DFT results

Within DFT (PBEsol), Mg4AsBr4Cl in P-6 is found to have a mean atomic volume of 27.5 Å^3/atom. SnSi₂CGe₂ in Imm2, orthorhombic was studied in PET-OMAD-S (machine-learned potential), where its mean atomic volume equals 18.9 Å^3/atom.